Calculated properties

DFT-r2SCAN gives Yb2Pt3 (space group R-3m) a density of 15.16 g/cm³, an energy above competing phases of 179 meV/atom, a cohesive energy of 5.19 eV/atom and a states at Fermi level of 1.36 per eV per atom.